DFT results

formula & case & functional & remark & Si–H distance in the transition state, breaking bond [angstrom] & absolute value of the transition-state imaginary frequency, frozen slab [cm^-1] & Bader charge on the adsorbate in the transition state (net) [e] & zero-point energy correction to the forward activation energy [eV] \\
\hline
SiHOC(CH3)(CHC(CH3)(O))* → SiOC(CH3)(CHC(CH3)(O))* + H* on Pt(111) & - & rev-vdW-DF2 & - & 1.64 & 321 & 1.06 & -0.09 \\
H transfer to the surface (Si3H8* → SiH3SiHSiH3* + H*) on the Si-terminated (112) slab of tetragonal WSi2 with a preadsorbed O layer of 12.9 atoms nm⁻² & surface cell area 1.24 nm² & rev-vdW-DF2 & the surface itself rearranges; may include a further rebuilding of the surface & 2.19 & 1074 & -0.45 & -0.04 \\